Calculated properties

| compound | case | method | remark | Ta 4f7/2 core-level binding energy (CLBE, Fermi-level reference, aligned to one measured peak) [eV] | Ta 4f7/2 binding energy shift relative to the substrate peak [eV] |
|---|---|---|---|---|---|
| adsorbate-free Ta(110) | surface Ta atom (bonded to H and 10 Ta, and to N of the adsorbate; 0.1 Å above the adsorbate-free surface's top heavy atom) beside the adsorbed product of the step NH2* → NH* + H* (earlier: NH2 is adsorbed alone), θ = 0.81 nm⁻² | RPBE ΔSCF on r2SCAN+rVV10 geometries | the product may have lower forms | 22.17 | 0.61 |